Calculated properties

| Formula | Space group | System | Functional | Remark | Result |
|---|---|---|---|---|---|
| Al(N(CH3)2)2(iPr-amd) adsorbed on Al/Co-terminated CoAl(110) | - | iPr-amd: N,N'-diisopropylacetamidinate | rev-vdW-DF2 | this method missed its lab check on binding energies | harmonic free energy of adsorption at 10 Pa and 200 °C -0.14 eV; harmonic free energy of adsorption at 10 Pa and 300 °C 0.23 eV; harmonic free energy of adsorption at 10 Pa and 400 °C 0.60 eV |
| gaseous NbI3 | - | - | PBE0-D3(BJ) | - | energy of the broken-symmetry singlet relative to the triplet 26.7 kJ mol⁻¹ |
| amorphous InZnO_x (In/Zn = 1/1) | - | In atom (bonded to 6 O at 2.07 to 2.31 Å) (the higher in coupling of 2 such), non-defective cell, melt-quench realization 2 | r2SCAN | such values missed their lab check, which had only other elements; a learned potential made the glass | C_Q (e²qQ/h) of ¹¹⁵In 191 MHz; EFG tensor asymmetry 0.86 |
| monoclinic (P21/c) Hf0.5Zr0.5O2 with Y on 12.5% of the cation sites and Nb on 12.5% of the cation sites | - | stress-free, one quasi-random Hf12Zr12Y4Nb4O64 cell | HSE06 | not checked against measurements | mean optical dielectric constant 4.46 |
| antipolar Pbca-HfO2 with 6.25% of the host cations replaced by yttrium and 1.56% of the oxygen sites left vacant to compensate | - | fully relaxed, single Hf30Y2O63 SQS | r2SCAN+rVV10 | - | mean Bader net atomic charge on yttrium 2.25 e; mean Bader net atomic charge on hafnium 2.73 e; mean Bader net atomic charge on oxygen -1.37 e |
| gaseous Ru(allyl)I(CO)3 | - | name: (allyl)tricarbonyliodoruthenium | ωB97M-V//ωB97X-D3(BJ) | - | 2S+1 (ground state) 1 |
| monoclinic HfO2(001) hydroxylated to 7.6 bridged OH groups/nm² | - | C atom (in C9H24HfN3; bonded to 2 H, N and C; one of 3 alike) of the adsorbed product of the step O-H* + Hf(NEtMe)4 → O-Hf(NEtMe)3* + HNEtMe, adsorbate coverage of 0.95 per nm² | r2SCAN ΔSCF on r2SCAN+rVV10 geometries | not checked against measurements; the product may have lower forms | C 1s core-level shift with respect to C bound to 2 H, N and C in gaseous TEMAH -0.47 eV; initial-state part of the C 1s shift (relative to C bonded to 2 H, N and C in gaseous Hf(NEtMe)4) 0.44 eV; final-state (screening) part of the C 1s shift (relative to C bonded to 2 H, N and C in gaseous Hf(NEtMe)4) -0.91 eV |
| amorphous Ga-Zn oxide (Ga:Zn = 1:2) | - | O atom (bonded to 1 Ga and 3 Zn; 3.12 Å from the defect) at interstitial H (charge +1; as a hydroxyl; nearest metals Zn at 2.5 Å, Zn at 2.7 Å, Zn at 2.8 Å, Ga at 2.8 Å and Ga at 3.1 Å) | r2SCAN | not checked against measurements; a learned potential made the glass; includes a lasting rearrangement of the glass; without the cell's charged background, about 0.2 eV higher per unit of positive charge; with the core hole its sign may differ | initial-state ΔBE(O 1s) vs. the O mean in the defect-free film -0.16 eV; change in the atom's initial-state O 1s binding energy on introducing the defect 0.28 eV |
| bare Ru(0001) surface | - | reaction AlMe3 → C3H8Al* + H* (by C-H scission; AlMe3 = trimethylaluminium) at a full inhibitor layer of acetic acid (bound by AcOH → C2H3O2* + ½ H2; 7.6 per nm²), less one molecule per cell,, supercell area of 1.57 nm² | r2SCAN+rVV10 | an unconfirmed saddle; the inhibitors move aside, over an unknown barrier | reacting C–H bond distance at the saddle point 1.60 Å; reacting H–Ru bond distance at the saddle point 1.64 Å; reacting C–Ru bond distance at the saddle point 2.28 Å |
| InGaZnO4 | P2/m, No. 10 | Ti(Ga), ordered cation distribution, stable (not metastable) configuration for each charge state | HSE06 | not checked against measurements | algebraically smallest eigenvalue of Pij, the elastic dipole tensor, in the +1 charge state with EF at the valence-band edge (positive if the crystal expands) 0.6 eV; median eigenvalue of Pij for q = +1 and EF = Ev (positive = lattice expansion) 1.6 eV; largest principal value of the elastic dipole tensor in charge state +1 with the Fermi level at the VBM (positive for lattice expansion) 7.5 eV |
| MoO2(CH3C(O)CHC(CH2)O)(acac) adsorbed on Mo(111) | - | acac: acetylacetonate | RPBE//rev-vdW-DF2 | the same calculation in rev-vdW-DF2 missed its lab check | formation energy referenced to solid Mo and gas-phase CH4, H2O and H2 8.65 eV |
| a free-standing (110) film of 8 cation layers cut from polar orthorhombic (Pca21) Hf0.5Zr0.5O2 | - | polar axis c, Hf and Zr in alternate planes, with 1 × (3 O replaced by 2 N) on each face per 37 Å² cell | r2SCAN+rVV10 | not checked against measurements | average bond distance in metal layer 7 counting from the face with the higher vacuum energy 2.143 Å; average bond distance in metal layer 8 counting from the face with the higher vacuum energy 2.050 Å |
| OSG network (SiCOH) of composition Si32C16O48H32 whose bridging units are 25% CH2 | - | reaction Si-O + H2 → Si-H + H-O of one molecule with one Si-O bond, for one 1.63 Å Si–O bond selected for low transition-state energy, attacked Si coordinated by 3 O and 1 C, leaving O by 2 Si, Si–O–Si angle 138° | PBE0-D3(BJ) on r2SCAN+rVV10 geometries | the glass is a bond-switching model | calculated zone-center band gap of the bare supercell before adding the molecule 7.13 eV; calculated HOMO–LUMO gap of the reactant-complex cell at Γ 7.22 eV; calculated zone-center band gap of the transition-state supercell 7.00 eV; calculated Γ-point electronic gap of the cell in the reaction's final state 7.17 eV |
| Pt(PF3)2 adsorbed on Si-terminated PtSi(011) (axes b < a < c) | - | - | rev-vdW-DF2 | - | shortest Pt–Si bond length between adsorbate and surface 2.38 Å; d_min(Pt_ads-Pt_surf) 2.88 Å; d_max(Pt-P) within the adsorbate 2.23 Å; d_F–P of the adsorbed species 1.57 Å |
| thermal ALD growth of NiAl (NiCl2 → Al(N(CH3)2)3 → H2) on NiAl(110) with mixed Al/Ni termination | - | doses: 10 Pa for 2 s then 100 Pa for 10 s then 100 Pa for 10 s, with 5 s purges | a mean-field microkinetic model on optB88-vdW//rev-vdW-DF2 (worse than guessing on published processes) | this model missed its lab check; growth from the precursor alone may be false; self-limited growth, off the film's composition, with solid C favoured; the cycles swing, perhaps falsely, and their mean is taken | net growth per cycle of aluminum at a deposition temperature of 100 °C 0.00 atoms/nm²; net growth per cycle of nickel at a deposition temperature of 100 °C 1.2 atoms/nm² |
| gas-phase dissociative electron attachment e⁻ + Fe(CO)3(SMe2) → Fe(CO)3⁻ + Me2S | - | - | ωB97M-V//ωB97X-D3(BJ) | not checked against measurements; a ground state's spin is unsure | thermochemical threshold at 0 K -0.15 eV |
| AuAl | P2_1/m, No. 11 | Au(i), β = 92° | r2SCAN | not checked against measurements | migration volume along b -2.2 Å³; attempt frequency for hops along the b axis (Vineyard theory) 4.4 THz; absolute value of the imaginary vibrational frequency of the transition state for the hop along b 0.1 THz |
| CoSi | P2_13, No. 198 | freestanding 1.24 nm (110) film, 24 layers of atoms, both sides ending in Si and cut 0.58 Å out from the next Co/Si plane | RPBE on rescaled r2SCAN geometries | functionals differ widely on its moments | maximum atomic magnetic moment 0.48 Bohr magnetons; min. on-site moment μ_min (negative if antiparallel to μ_max) -0.01 Bohr magnetons; net total of the atom-resolved magnetic moments (32-atom cell) 2.46 Bohr magnetons |
| gaseous RhMeF | - | name: fluoro(methyl)rhodium | ωB97X-D3(BJ) | - | zero-point energy EZP 1.008 eV; lowest harmonic frequency 110 1/cm; harmonic wavenumber of the highest-frequency mode 3148 1/cm |
| low-density amorphous SiO2 | - | one Xe atom | transition-state theory on PBE0-D3(BJ) on r2SCAN+rVV10 geometries | not checked against measurements; the glass is a bond-switching model; uncertain by an order of magnitude or more; a real film may be far more permeable; in some cells the top is approximate, as no saddle converged | log10 permeability in mol/(m s Pa) at 200 °C (dilute-gas limit, median of 5 cells) -18.4; log10 permeability in mol/(m s Pa) at 400 °C (dilute-gas limit, median of 5 cells) -17.2; log10 permeability in mol/(m s Pa) at 900 °C (dilute-gas limit, median of 5 cells) -15.8 |
| amorphous In-Ga-Zn oxide (In:Ga:Zn = 5:1:3) | - | O atom (neighbours Ga at 1.84 Å (which has 4 O), Zn at 2.00 Å (4 O), In at 2.20 Å (6 O), In at 2.44 Å (6 O)), defect-free, quenched sample 2, 1 eV broadening, energy scale calibrated to ZnO's measured peak | LAK with a full core hole on r2SCAN geometries | such values missed their lab check; a learned potential made the glass | O K-edge absorption onset at a cross section of 0.25 Mb 532.05 eV; intensity-weighted mean energy of the O K-edge absorption (528–548 eV) 538.32 eV; oxygen K-edge absorption peak energy (1st of 3 peaks) 533.6 eV; energy of the 2nd of 3 peaks in the O K-edge XANES 537.3 eV; O K-edge photoabsorption peak location (no. 3 of 3) 547.1 eV |
| pre-reaction complex of the gas-phase protolysis BBr3 + HCOOH → BBr2OCHO + HBr | - | multiplicity: singlet | ωB97X-D3(BJ) | - | distance between the H and Br atoms that become bonded in the reaction 2.19 Å; Mayer bond index of the H-Br bond that the reaction creates 0.16 |
| amorphous indium gallium zinc oxide with an atomic ratio of In:Ga:Zn = 1:3:2 | - | Zn atom (neighbours O at 1.89, 1.90, 1.97 and 2.08 Å; nearest metal Ga at 2.80 Å; 2.67 Å from the defect) at interstitial H (charge 0; as H on metal; nearest metals Zn at 1.9 Å, Zn at 2.5 Å, Ga at 2.5 Å, Zn at 2.7 Å and Ga at 3.0 Å) | r2SCAN | a learned potential made the glass; the structure isn't a minimum in HSE06; the isotropic part lacks core polarization; this form is never the stable one in HSE06 | isotropic ⁶⁷Zn hyperfine coupling constant -6.7 MHz; principal value of A(⁶⁷Zn) with the smallest magnitude -6.2 MHz; ⁶⁷Zn hyperfine principal value (intermediate in magnitude) -6.3 MHz; largest-magnitude ⁶⁷Zn A-tensor principal component -7.6 MHz |
| dissociative electron attachment to gas-phase ScO(OH) forming OH⁻ and ScO | - | - | PBE0-D3(BJ)//ωB97X-D3(BJ) | not checked against measurements | thermochemical threshold at 0 K 3.01 eV |